According to r²SCAN+rVV10, Cs2RhOCl5 in Cmcm has an average QTAIM atomic volume of Cs of 35.2 Å^3, an average QTAIM atomic volume of Rh of 12.1 Å^3, an average QTAIM atomic volume of O of 17.3 Å^3 and an average QTAIM atomic volume of Cl of 29.1 Å^3.
At the r²SCAN+U shifted to the HSE06 gap level, tetragonal Li6FeBr6Cl2 in I4/mmm shows a refractive index extrapolated to infinite wavelength of 1.82, an optical dielectric constant of 3.31, an index of refraction n for 589 nm light of 1.85, a V_d of 36, a photon energy hν at the 1 per micron onset of direct absorption of 4.13 eV and a calculated excess of the optical onset over the energy gap of 0.28 eV.
According to DFT-r2SCAN, Ca2CuIn3 in Pmm2 has an unscreened Drude plasma energy of 5.02 eV, an unscreened plasma energy (minimum over polarisation directions) of 3.34 eV, a lowest plasmon energy of 11.33 eV, a Q_LSP (−ε′/ε″) at 633 nm of 0.45, a total solar absorptance of an opaque surface of 36 % and a daylight transmission at 10 nm thickness of 29 %.
According to DFT-r2SCAN, orthorhombic Sc6RhAl5 in Cmmm has a compression modulus of 90 GPa.